Compound	Space group	System	Functional	Remark	Result
BeCu2SnSe4	Ama2	-	LDA	-	density of states within about 0.4 eV of the Fermi level 0.349 states/eV per atom
CoSb3Se3S5	Cm	-	r2SCAN-L	-	density of states within about 0.4 eV of the Fermi level 0.416 states/eV per atom
tetragonal InCoHf2	#123	spin-paired calculation	LDA	-	density of states within about 0.4 eV of the Fermi level 1.073 states/eV per atom
orthorhombic RuTiZrPb3O9	#38	+2.4% (100) biaxial strain	r²SCAN	-	density of states within about 0.4 eV of the Fermi level 0.122 states/eV per atom; spin polarisation near the Fermi level -88.55 %; largest spin moment on one atom 1.215 μB; energy relative to the unstrained cell 9.883 meV/atom; mean in-plane stress, positive in tension 4.559 GPa
orthorhombic Zn6NbY5	#71	-	GGA-PBEsol	-	density of states within about 0.4 eV of the Fermi level 0.825 states/eV per atom
MnFe8Pd2Ni	Pmm2	-1.2% uniaxial strain along [001]	GGA-PBEsol	doubtful	density of states within about 0.4 eV of the Fermi level 1.125 states/eV per atom; spin polarisation near the Fermi level -21.34 %; largest spin moment on one atom 2.652 μB; energy relative to the unstrained cell 0.780 meV/atom; uniaxial stress, positive in tension -1.659 GPa
trigonal TiTa2Si3C6	#156	+2% (11-20) biaxial strain	GGA-PBEsol	doubtful: the average over energy may be far from the value at the Fermi level itself, and can even change the other way	density of states within about 0.4 eV of the Fermi level 0.316 states/eV per atom
rhombohedral PbSi7C3Ge5	#160	external pressure of 8 GPa	GFN1-xTB (tight binding)	-	density of states within about 0.4 eV of the Fermi level 0.108 states/eV per atom
NbCrMo2C2N2	P-3m1	+3% uniaxial strain along [11-20]	GGA-PBEsol	-	density of states within about 0.4 eV of the Fermi level 0.417 states/eV per atom; energy relative to the unstrained cell 12.80 meV/atom; uniaxial stress, positive in tension 13.87 GPa
tetragonal Al3NiRhPt	#139	-	r2SCAN+SOC	-	density of states within about 0.4 eV of the Fermi level 0.365 states/eV per atom
Au4SnGeSb2	P2/m	-	GGA-PBEsol	-	density of states within about 0.4 eV of the Fermi level 0.408 states/eV per atom
orthorhombic Co13Rh3	#35	ε_biax = +2% in the (010) plane, all other strains zero	GGA-PBEsol	-	density of states within about 0.4 eV of the Fermi level 1.152 states/eV per atom; spin polarisation near the Fermi level -30.50 %; largest spin moment on one atom 1.693 μB; mean in-plane stress, positive in tension 10.43 GPa
Ruddlesden–Popper Sr3V2O7	I4/mmm	+1.2% uniaxial strain along [100]	r²SCAN	-	density of states within about 0.4 eV of the Fermi level 0.319 states/eV per atom; spin polarisation near the Fermi level 93.88 %; largest spin moment on one atom 1.011 μB; energy relative to the unstrained cell 1.033 meV/atom; uniaxial stress, positive in tension 2.499 GPa
orthorhombic MoTaN2	#25	Pmm2-ordered, unlike-pair fraction 17%	GGA-PBEsol	-	density of states within about 0.4 eV of the Fermi level 0.348 states/eV per atom
orthorhombic ZnCa	#63	-	GGA-PBEsol	-	density of states within about 0.4 eV of the Fermi level 0.775 states/eV per atom
orthorhombic Ir5Hf3	#55	-	MVS	doubtful: the average over energy may be far from the value at the Fermi level itself, and can even change the other way	density of states within about 0.4 eV of the Fermi level 0.332 states/eV per atom
trigonal NbMoSeTe3	#156	fixed MoVSeTe3 cell	HSE	-	density of states within about 0.4 eV of the Fermi level 0.182 states/eV per atom; spin polarisation near the Fermi level -31.59 %; largest spin moment on one atom 0.674 μB
cubic Pb3SnCo8Mn4	#221	-0.8% strain applied along the [001] axis	GGA-PBEsol	-	density of states within about 0.4 eV of the Fermi level 0.508 states/eV per atom; spin polarisation near the Fermi level 33.03 %; largest spin moment on one atom 3.303 μB; energy relative to the unstrained cell 0.377 meV/atom; uniaxial stress, positive in tension -1.056 GPa
tetragonal Pt18Fe4CrV	#139	ε_biax = -2.4% in the (001) plane, all other strains zero	r²SCAN	not the ground state	density of states within about 0.4 eV of the Fermi level 0.781 states/eV per atom; spin polarisation near the Fermi level -3.53 %; largest spin moment on one atom 3.558 μB; energy relative to the unstrained cell 31.29 meV/atom; mean in-plane stress, positive in tension -15.26 GPa
trigonal VSn3S3Se5	#156	-	GAM	-	density of states within about 0.4 eV of the Fermi level 0.455 states/eV per atom; spin polarisation near the Fermi level 20.45 %; largest spin moment on one atom 1.993 μB
NbW3Se5Te3	P3m1	+1.5% uniaxial strain along [0001]	optB88-vdW	-	density of states within about 0.4 eV of the Fermi level 0.268 states/eV per atom
BaLuP2O8	P-3m1	-	r²SCAN	-	density of states within about 0.4 eV of the Fermi level 0.780 states/eV per atom
orthorhombic Zn3Ge	#59	fixed Cu3Ge cell	BEEF-vdW	-	density of states within about 0.4 eV of the Fermi level 0.278 states/eV per atom
monoclinic Ti7C2N5	#12	-	TPSS	-	density of states within about 0.4 eV of the Fermi level 0.376 states/eV per atom